Computed values

(011)-oriented LaO₂₄Y₁₅ surface (#5), terminated by 2 O, with 4 O beneath, from the bulk band edges by r2SCAN meta-GGA -> electron affinity 1.59 eV
(001)-oriented CdCl₃H₃O surface (#62), H₂Cl-terminated, with O beneath, from the bulk band edges by HSE06 hybrid DFT -> electron affinity 3.09 eV
(100)-oriented As₂SSe₂ surface (#12), Se-terminated, with As beneath, from the bulk band edges by r2SCAN+rVV10 -> electron affinity 4.53 eV
alpha-MnMoO4-type CrVO4 (C2/m), (010) surface, ending in 2 O (out of 6 O) over Cr, half a plane of V, 4 O (out of 6 O) and Cr2V2O4, from the bulk band edges by HSE06 hybrid DFT -> electron affinity 4.02 eV
(010)-oriented MgV₄O₁₀·4H₂O surface (#2), O-terminated, with O and H beneath, from the bulk band edges by r2SCAN+U -> electron affinity 4.24 eV
(112)-oriented BaF₄Pd surface (#140), F-terminated, with 2 F beneath, from the bulk band edges by r2SCAN meta-GGA -> electron affinity 4.15 eV
(111)-oriented half-Heusler PtSnZr surface, Zr-terminated, with Pt beneath, from the bulk band edges by r2SCAN meta-GGA -> electron affinity 2.38 eV
(001)-oriented O₁₄RhSi₂Sr₈ surface (#5), SrO-terminated, with O beneath, from the bulk band edges by HSE06 hybrid DFT -> electron affinity 2.35 eV
(100)-oriented BiCaO₅P surface (#2), BiO₂-terminated, with O beneath, from the bulk band edges by r2SCAN meta-GGA -> electron affinity 1.91 eV
SbN2F5 (Immm), (001) surface, ending in 2 F over SbN2F, from the bulk band edges by HSE06 hybrid DFT -> electron affinity 5.34 eV
(001)-oriented BNa₃S₃ surface (#15), terminated by a half layer of Na, with BS₃ beneath, from the bulk band edges by HSE06 hybrid DFT -> electron affinity 0.83 eV
(102)-oriented ordered CuIn₀.₅Al₀.₅S₂ surface (#82), S-terminated, with Cu₂InAlS₃ beneath, from the bulk band edges by HSE06 hybrid DFT -> electron affinity 4.10 eV
(011̄8)-oriented CuPt-type In₀.₅Ga₀.₅As surface, InGaAs-terminated, with As beneath, from the bulk band edges by HSE06 hybrid DFT -> electron affinity 4.52 eV
(011)-oriented Br₂Li₅N surface (#71), LiBr-terminated, with Li beneath, from the bulk band edges by HSE06 hybrid DFT -> electron affinity 1.26 eV
Ca2V2O7 (P-1), (110) surface, ending in 2 O over Ca, from the bulk band edges by HSE06 hybrid DFT -> electron affinity 3.68 eV
(001)-oriented AsMgPSn surface (#9), terminated by a half layer of AsP, with MgSn beneath, from the bulk band edges by HSE06 hybrid DFT -> electron affinity 4.00 eV
YAgTeS (R-3m), (10-11) surface, ending in Te over Ag, from the bulk band edges by HSE06 hybrid DFT -> electron affinity 3.52 eV
celestine (SrSO4) (Pnma), (001) surface, ending in O over O and Sr, from the bulk band edges by HSE06 hybrid DFT -> electron affinity 0.59 eV
(101̄0)-oriented AlHSiSr surface (#156), AlH-terminated, with Si beneath, from the bulk band edges by HSE06 hybrid DFT -> electron affinity 4.61 eV
(101̄0)-oriented Cl₃Pu surface (#176), Cl-terminated, with Cl and Pu beneath, from the bulk band edges by r2SCAN meta-GGA -> electron affinity 5.52 eV
(100)-oriented As₄BeCdSi₂ surface (#82), terminated by 2 As, with BeCdSi₂ beneath, from the bulk band edges by HSE06 hybrid DFT -> electron affinity 3.54 eV
(110)-oriented Ba₂FeGe₂O₇ surface (#113), Ba-terminated, with 2 O beneath, from the bulk band edges by HSE06 hybrid DFT -> electron affinity 0.74 eV
ZnBe2Te3 (Cc), (101) surface, ending in Te over ZnBe2Te, from the bulk band edges by HSE06 hybrid DFT -> electron affinity 2.84 eV
(111)-oriented Cl₄K₂Pd surface (#123), Cl-terminated, with K₂PdCl₂ beneath, from the bulk band edges by r2SCAN+rVV10 -> electron affinity 4.65 eV